HISS predicts that a missing lanthanum atom (v(La)) in rhombohedral lanthanum aluminate in R3̄c, #167 (N↑ − N↓ equivalent to 4 μB at q = +1 and 3 μB at q = 0) (remark: the spin is unsure; such values missed their lab check) has an effective phonon energy (charge +1, along the +1/0 configuration coordinate) of 28 meV, a relaxation energy (charge 0, from the geometry of charge +1) of 1.37 eV, a Huang Rhys factor (charge 0, from the geometry of charge +1) of 37, an effective phonon energy (charge 0, along the +1/0 configuration coordinate) of 32 meV and an emission width at 0 K (electron capture at charge +1) of 0.50 eV. HSE06 hybrid DFT predicts that Al on Hf's site next to Al on Hf's site in monoclinic HfO2 in P21/c (net spin 1 μB at charge +1 and 0 μB at charge 0) (remark: the same atoms are lower as another defect; such values missed their lab check) has an effective phonon energy (charge +1, along the +1/0 configuration coordinate) of 29 meV, a relaxation energy (charge 0, from the geometry of charge +1) of 1.49 eV, a Huang Rhys factor (charge 0, from the geometry of charge +1) of 45, an effective phonon energy (charge 0, along the +1/0 configuration coordinate) of 29 meV and an emission width at 0 K (electron capture at charge +1) of 0.57 eV. r2SCAN meta-GGA predicts that silver incorporated on the hafnium sublattice (Ag(Hf)) in ordered Hf₀.₅Zr₀.₅O₂ in Pc, #7 (net magnetization 2 μB (q = +1), 1 μB (q = 0), metastable geometry for q = 0) (remark: the same atoms are lower as another defect; the spin is unsure; one charge would lose its carrier to a band; such values missed their lab check) has an effective phonon energy (charge +1, along the +1/0 configuration coordinate) of 21 meV, a relaxation energy (charge 0, from the geometry of charge +1) of 0.80 eV, a Huang Rhys factor (charge 0, from the geometry of charge +1) of 21, an effective phonon energy (charge 0, along the +1/0 configuration coordinate) of 29 meV and an emission width at 0 K (electron capture at charge +1) of 0.47 eV. DD-r2SCAN gives chlorine incorporated on the arsenic sublattice (Cl(As)) in gallium arsenide (GaAs) (N↑ − N↓ equivalent to 1 μB at q = +1 and 0 μB at q = 0) (remark: one charge is never the lowest (negative U); one vibration describes it poorly; such values missed their lab check) an effective phonon energy (charge +1, along the +1/0 configuration coordinate) of 11 meV, a Huang Rhys factor (charge 0, from the geometry of charge +1) of 40 and an effective phonon energy (charge 0, along the +1/0 configuration coordinate) of 16 meV. r2SCAN meta-GGA gives the tin-fluorine pair (Sn(Si)–Fᵢ) in silicon (Si) (net magnetization 1 μB (q = 0), 0 μB (q = -1), metastable geometry for q = 0) (remark: one charge is never the lowest (negative U); such values missed their lab check) an effective phonon energy (charge 0, along the 0/-1 configuration coordinate) of 24 meV, a relaxation energy (charge -1, from the geometry of charge 0) of 0.13 eV, a Huang Rhys factor (charge -1, from the geometry of charge 0) of 4.9, an effective phonon energy (charge -1, along the 0/-1 configuration coordinate) of 27 meV and an emission width at 0 K (electron capture at charge 0) of 0.15 eV. r2SCAN meta-GGA predicts that the boron-carbon pair (B(Si)–C(Si)) in β-silicon nitride (net magnetization 1 μB (q = 0), 0 μB (q = -1), metastable geometry for q = 0) (remark: the pair isn't bound at some charges; such values missed their lab check) has an effective phonon energy (charge 0, along the 0/-1 configuration coordinate) of 46 meV, a relaxation energy (charge -1, from the geometry of charge 0) of 0.64 eV, a Huang Rhys factor (charge -1, from the geometry of charge 0) of 7.7, an effective phonon energy (charge -1, along the 0/-1 configuration coordinate) of 70 meV and an emission width at 0 K (electron capture at charge 0) of 0.62 eV. HSE06 hybrid DFT predicts that germanium incorporated on the phosphorus sublattice (Ge(P)) in indium phosphide (InP) (N↑ − N↓ equivalent to 1 μB at q = 0 and 0 μB at q = -1) (remark: such values missed their lab check) has an effective phonon energy (charge 0, along the 0/-1 configuration coordinate) of 13 meV, a relaxation energy (charge -1, from the geometry of charge 0) of 0.22 eV, a Huang Rhys factor (charge -1, from the geometry of charge 0) of 12, an effective phonon energy (charge -1, along the 0/-1 configuration coordinate) of 18 meV and an emission width at 0 K (electron capture at charge 0) of 0.17 eV. r2SCAN meta-GGA predicts that the germanium-vacancy pair (Ge(Si)–v(O)) in α-quartz silica (net magnetization 1 μB (q = +1), 0 μB (q = 0), metastable geometry for q = +1) (remark: one charge is never the lowest (negative U); such values missed their lab check) has an effective phonon energy (charge +1, along the +1/0 configuration coordinate) of 23 meV, a relaxation energy (charge 0, from the geometry of charge +1) of 2.14 eV, a Huang Rhys factor (charge 0, from the geometry of charge +1) of 45, an effective phonon energy (charge 0, along the +1/0 configuration coordinate) of 42 meV and an emission width at 0 K (electron capture at charge +1) of 0.74 eV. HSE06 hybrid DFT predicts that the silver-vacancy pair (Ag(Zn)–v(O)) in zinc oxide (ZnO) (N↑ − N↓ equivalent to 1 μB at q = +2 and 0 μB at q = +1) (remark: one vibration describes it poorly; such values missed their lab check) has an effective phonon energy (charge +2, along the +2/+1 configuration coordinate) of 11 meV, a Huang Rhys factor (charge +1, from the geometry of charge +2) of 64, an effective phonon energy (charge +1, along the +2/+1 configuration coordinate) of 13 meV and an emission width at 0 K (electron capture at charge +2) of 0.33 eV.